Computed values

We ran PET-MAD-S 1.6 (machine-learned potential) on the (110) surface of Hf5C2N3 [I4/mmm] (9.1 Å film) and found that its surface energy is 1.58 J/m2.

When the (010) surface of monoclinic NaOH [P21/m] (15.2 Å film) is calculated with PBE+D4 (remark: doubtful: it includes the strain energy of another functional's geometry), the surface energy is 0.47 J/m2.

We ran revPBE on a TiMoCo₂Si₂(100) slab [#31] (d_slab = 3.6 Å) (remark: doubtful: it includes the strain energy of another functional's geometry) and found that its surface energy is 2.60 J/m2.

We ran RPBE on an AuAgAl(112̄0) slab [#160] (d_slab = 7.4 Å) (remark: doubtful: it includes the strain energy of another functional's geometry) and found that its surface energy is 0.68 J/m2.

We ran PET-MAD-S 1.6 (machine-learned potential) on a C54 TiSi₂(001) slab (d_slab = 8.5 Å) and found that its surface energy is 1.95 J/m2.

When a K₃P(0001) slab [#194] (d_slab = 19.4 Å) is calculated with RPBE (remark: doubtful: it includes the strain energy of another functional's geometry), the surface energy is 0.07 J/m2.

When a NbNiSi(110) slab [#216] (d_slab = 9.9 Å) is calculated with PBEsol, the surface energy is 2.01 J/m2.

When a SnPb₂SiCGe₃(010) slab [#38] (d_slab = 8.3 Å) is calculated with PBE (remark: doubtful: it includes the strain energy of another functional's geometry), the surface energy is 0.70 J/m2.

When the (010) surface of TiNb2CN2 [Imm2] (8.7 Å film) is calculated with PBE (remark: doubtful: it includes the strain energy of another functional's geometry), the surface energy is 1.35 J/m2.

When the (010) surface of TaW2Mo [Cmm2] (11.3 Å film) is calculated with LDA (remark: doubtful: it includes the strain energy of another functional's geometry), the surface energy is 3.37 J/m2.

We ran rSCAN on a Cs₂SnCl₆(111) slab [#225] (d_slab = 17.3 Å) (remark: doubtful: it includes the strain energy of another functional's geometry) and found that its surface energy is 0.05 J/m2.

When the (0001) surface of hcp Pd [P63/mmc] (9.1 Å film) is calculated with r2SCAN (remark: doubtful: it includes the strain energy of another functional's geometry), the surface energy is 1.38 J/m2. Measurements on Pd (fcc, Fm-3m) find a mean surface energy of 2.1 J/m².